First-principles data

1. Sc2ZrInP2S2 (R-3m): DFT (r2SCAN) volume per atom 20.6 Å^3/atom
2. Cu4Te2SCl (I-42m): DFT (r2SCAN) formation energy from the elements -0.27 eV atom⁻¹
3. NaAl7O2N6 (P2/m): hybrid DFT (HSE06) computed band gap E_g 4.48 eV
4. Ni2Cu2Al3Si (Pn-3m): DFT (r2SCAN) bulk modulus 164 GPa
5. TlFe(CO3)(TeO3) (P1), (001) slab: r2SCAN+U+rVV10 surface energy σ 0.35 J/m^2
6. SrBi2O6 (P-31m): GLLB-SC computed difference between the direct and fundamental band gaps (GLLB-SC) 0.10 eV
7. Cs2Ge2Se5 (I-42m): r2SCAN+rVV10 shear elastic modulus 8 GPa, elastic modulus (E) 19 GPa
8. Cu2MgTiO4 (Pmn21): DFT (r2SCAN) computed band gap E_g 1.28 eV
9. ZrPtSi (Pnma), (210) surface: DFT (r2SCAN) surface energy σ 1.86 J/m^2
10. Cu2SnSeS2 (Cmc21): r2SCAN+rVV10 formation energy from the elements -0.39 eV atom⁻¹
11. D024 TiPd3(0001) (P63/mmc), sites: 2: RPA, on RPBE's structures ΔE_H* (RPA) -0.60 eV, CO adsorption energy (RPA) -1.03 eV, atomic hydrogen adsorption energy minus CO adsorption energy within the random-phase approximation (RPA) 0.43 eV
12. BaSrMn2O5 (Pbam), native oxygen interstitial: r2SCAN+U O binding energy (one added atom) 1.36 eV, relaxation volume Ω_rel of an interstitial oxygen atom -3.8 Å³, change in total magnetic moment of the cell on adding one O atom 0.00 Bohr magnetons, unsigned volume change induced by one extra oxygen atom 3.8 Å³
13. Gd2IrO6 (P2/c): DFT (r2SCAN) (remark: the magnetic order is undecided) largest atomic magnetic moment 6.86 Bohr magnetons, J_s 0.00 T, magnetic energy difference ΔE = E_other − E_FM (lowest-energy other order) -19 meV per magnetic atom
14. HfTi4N5 (I4/mmm): DFT (r2SCAN) bulk modulus 284 GPa
15. Ba4P2S (Cc), (10-1) surface: r2SCAN+rVV10 (remark: perhaps lowered by a distortion) surface energy σ 0.69 J/m^2
16. CoNi3P8 (R-3): DFT (r2SCAN) volume per atom 13.3 Å^3/atom
17. LiIr2O4 (P2/m): DFT (r2SCAN) (remark: the magnetic order is undecided) largest atomic magnetic moment 0.14 Bohr magnetons, J_s 0.00 T, magnitude of the spin polarization at the Fermi level 0.00 %, magnetic energy difference ΔE = E_other − E_FM (lowest-energy other order) -3 meV per magnetic atom
18. ScCo16Si15 (R3): DFT (r2SCAN) formation energy from the elements -0.45 eV atom⁻¹
19. Sr16Hf15TeO48 (P1), compare: mixture: RPBE against the same mixture relaxed again E_RPBE(compound) − E_RPBE(competing-phase mixture) 21 meV atom⁻¹
20. Ta3V2B12 (P6/mmm): DFT (r2SCAN) volume per atom 8.4 Å^3/atom
21. Rb2BiNbO6 (Amm2): DFT (r2SCAN) volume per atom 14.5 Å^3/atom
22. KCuSnSe3 (C2/c): r2SCAN+rVV10 crystal density 4.62 g/cm³, signed distance to the hull of all other phases (positive above) -3 meV atom⁻¹, atomisation energy per atom 3.46 eV atom⁻¹
23. NaY2F7 (R-3m): DFT (r2SCAN) bulk modulus 65 GPa
24. ZrNbFe3Rh (P-6m2): DFT (r2SCAN) volume per atom 14.8 Å^3/atom